DFT results

Cs2LiAsS4 [Fddd] / r²SCAN+rVV10 / Bader volume averaged over Cs sites 39.6 Å^3 / Bader volume averaged over Li sites 3.5 Å^3 / Bader volume averaged over As sites 14.0 Å^3 / Bader volume averaged over S sites 36.2 Å^3
Pt5HgP [P4/mmm] / r²SCAN / Bader volume averaged over Pt sites 17.0 Å^3 / Bader volume averaged over Hg sites 15.8 Å^3 / Bader volume averaged over P sites 10.6 Å^3
PrAgAl2 [R-3m] / r²SCAN / Bader volume averaged over Pr sites 22.2 Å^3 / Bader volume averaged over Ag sites 24.5 Å^3 / Bader volume averaged over Al sites 18.2 Å^3
CaMgIrSn [Cmc21] / r²SCAN / Bader volume averaged over Ca sites 14.4 Å^3 / Bader volume averaged over Mg sites 7.4 Å^3 / Bader volume averaged over Ir sites 34.5 Å^3 / Bader volume averaged over Sn sites 31.1 Å^3
Sr4Zn3F14 [P-62m] / r²SCAN / Bader volume averaged over Sr sites 16.0 Å^3 / Bader volume averaged over Zn sites 8.8 Å^3 / Bader volume averaged over F sites 13.7 Å^3
Nb2FeNiSn2 [I-42d] / r²SCAN / Bader volume averaged over Nb sites 15.8 Å^3 / Bader volume averaged over Fe sites 15.3 Å^3 / Bader volume averaged over Ni sites 15.8 Å^3 / Bader volume averaged over Sn sites 21.4 Å^3
Mg5InAl [C2/c] / r²SCAN / Bader volume averaged over Mg sites 10.1 Å^3 / Bader volume averaged over In sites 52.3 Å^3 / Bader volume averaged over Al sites 52.5 Å^3
Fr2CaCl4 [I4/mmm] / r²SCAN+rVV10 / Bader volume averaged over Fr sites 43.8 Å^3 / Bader volume averaged over Ca sites 12.6 Å^3 / Bader volume averaged over Cl sites 35.1 Å^3
Ba3Ag2In4 [C2/m] / r²SCAN / Bader volume averaged over Ba sites 30.6 Å^3 / Bader volume averaged over Ag sites 29.1 Å^3 / Bader volume averaged over In sites 35.5 Å^3
TiNbCrIr [F-43m] / r²SCAN / Bader volume averaged over Ti sites 9.4 Å^3 / Bader volume averaged over Nb sites 13.5 Å^3 / Bader volume averaged over Cr sites 13.4 Å^3 / Bader volume averaged over Ir sites 23.1 Å^3
HoBi2O4Cl [P4/mmm] / r²SCAN / Bader volume averaged over Ho sites 12.6 Å^3 / Bader volume averaged over Bi sites 19.8 Å^3 / Bader volume averaged over O sites 13.0 Å^3 / Bader volume averaged over Cl sites 28.3 Å^3
CaLa2Zn8 [Immm] / r²SCAN / Bader volume averaged over Ca sites 15.1 Å^3 / Bader volume averaged over La sites 23.6 Å^3 / Bader volume averaged over Zn sites 21.0 Å^3
YScTe2 [P-3m1] / r²SCAN+rVV10 / Bader volume averaged over Y sites 17.3 Å^3 / Bader volume averaged over Sc sites 12.7 Å^3 / Bader volume averaged over Te sites 39.6 Å^3
Ba8As5S [I-4] / r²SCAN+rVV10 / Bader volume averaged over Ba sites 28.8 Å^3 / Bader volume averaged over As sites 42.5 Å^3 / Bader volume averaged over S sites 36.8 Å^3
Cu2TiAl [Fm-3m] / r²SCAN / Bader volume averaged over Cu sites 17.2 Å^3 / Bader volume averaged over Ti sites 10.1 Å^3 / Bader volume averaged over Al sites 8.9 Å^3
PbSn3Br8 [R-3m] / r²SCAN+rVV10 / Bader volume averaged over Pb sites 25.1 Å^3 / Bader volume averaged over Sn sites 23.6 Å^3 / Bader volume averaged over Br sites 38.7 Å^3